Calculated properties

Formula	Space group	System	Theory	Remark	Result	observed
Mo3Co2PtAl2	Pm, no. 6	neutral aluminum vacancy (12-fold site), 32-atom cell	HSE06 hybrid DFT	-	N(E) within ~0.4 eV of EF 0.393 states/eV per atom; near-EF spin polarization 3.82 %; total spin magnetic moment of the cell 16.64 μ_B; maximum spin magnetic moment on a single atom 2.157 μ_B	-
La3Au2Ag3 (10-10)	P-62m, no. 189	6.4 Å film	HSE06 hybrid DFT	-	calculated band gap 0.00 eV	-
Ni2SiO4 spinel	-	lithium atom occupying a nickel lattice site, 1 in 8	r2SCAN+rVV10	-	substitutional energy -1.16 eV	-
La4Hf3O12	R-3, no. 148	-	r2SCAN meta-GGA	doubtful	directionally averaged hole effective mass (harmonic mean) 1.222 m₀	-
Pt3B	P222_1, no. 17	carbon atom occupying a boron lattice site, 1 in 8	GGA-PBEsol	-	N(E) within ~0.4 eV of EF 0.457 states/eV per atom	-
rhombohedral Al4C3	R-3m, no. 166	chlorine atom occupying a carbon lattice site (6-fold site), 1 in 21	HSE06 hybrid DFT	-	calculated largest energy gap near the Fermi level 1.382 eV; calculated energy separation between the highest filled and lowest empty states 0.000 eV	undoped Al4C3 (R-3m): band gap = 3.0 eV (approximate value)
IrB2 (100)	Pmmn, no. 59	7.8 Å film	HSE03	doubtful: it includes the strain energy of another functional's geometry	surface formation energy 1.97 J/m^2	-
Sc3NiAl3Si2 (10-10)	P-62m, no. 189	17.0 Å film	DFT-LDA	-	N(E) within ~0.2 eV of EF 0.422 states/eV per atom	-
SrCa2Au3	P4/mmm	(110) surface, 5.1 Å film	r2SCAN meta-GGA	-	average nearest-neighbor distance 2.949 Å; film thickness measured between the outermost atomic centers 2.957 Å; shortest interatomic distance 2.899 Å	-
Sr3RhN3 (0001)	P6_3/m, no. 176	5.3 Å film	r2SCAN meta-GGA	-	E_vac − EF 2.68 eV	-
LaPd2Zn2	Fmmm	-	r2SCAN+SOC	-	N(E) within ~0.4 eV of EF 0.468 states/eV per atom	-
PdAgO3	Cmmm, no. 65	nitrogen atom occupying an oxygen lattice site (3-fold site), 1 in 18	r2SCAN meta-GGA	-	N(E) within ~0.4 eV of EF 0.349 states/eV per atom	-